First-principles data

[B3LYP-D4/C-PCM with 12 explicit outer waters] [Zn(C2H3N)(H2O)5]2+ in water, octahedral, singlet, ligand bound by 1 N; ligand, in any protonation state: acetonitrile: average Zn–N bond distance to the ligand = 2.144 Å, average Zn–O distance to the coordinated water molecules = 2.143 Å, number of hydrogen bonds donated to outer-sphere water molecules = 10, number of H-bonds accepted from outer-shell waters = 4